Q: What does ωB97M-V//ωB97X-D3(BJ) give for the gas-phase dissociative ionization e⁻ + IrCp2 → IrCp + Cp⁺ + 2 e⁻ (remark: not checked against measurements)?
A: The thermodynamic energy threshold E_thr at 0 K is 12.89 eV.

Q: What does r2SCAN-D4//ωB97X-D3(BJ) give for the gas-phase dissociation Mo(EtCp)(CO)(NO) → Mo(EtCp)(CO) + NO (remark: not checked against measurements)?
A: The bond dissociation energy D_0 is 3.74 eV.

Q: What does transition-state theory on r2SCAN+rVV10 give for one Kr atom in non-crystalline SiO2 of normal mass density from a bond-switching simulation (in the ring of 7 Si and 7 O forming one cell's limiting constriction, whose centre lies 2.3 Å from the nearest atom of the undistorted network, shortest contact 2.68 Å for Kr···O) (remark: this method missed its lab check on average over such films; the glass is a bond-switching model; uncertain by an order of magnitude or more; this model of silica is too open, and so too permeable)?
A: The log₁₀[P/(mol m⁻¹ s⁻¹ Pa⁻¹)] (that cell, dilute gas, 25 °C) is -40.1, the log₁₀[P/(mol m⁻¹ s⁻¹ Pa⁻¹)] (that cell, dilute gas, 200 °C) is -30.6, the log₁₀[P/(mol m⁻¹ s⁻¹ Pa⁻¹)] (that cell, dilute gas, 400 °C) is -25.8 and the log₁₀[P/(mol m⁻¹ s⁻¹ Pa⁻¹)] (that cell, dilute gas, 900 °C) is -20.9.

Task: estimate the LDA result for polar orthorhombic (Pca21) HfO2 with Sc on 6.25% of the cation sites and compensating vacancies on 1.56% of the O sites ((001) film at +3% biaxial strain, one quasi-random Hf30Sc2O63 cell, single domain, axis 1 the long one and 3 along the polarization as counted from fluorite) (remark: not checked against measurements).
Answer: piezoelectric charge constant d33,f of a clamped film, perpendicular to the film plane -6.44 pm/V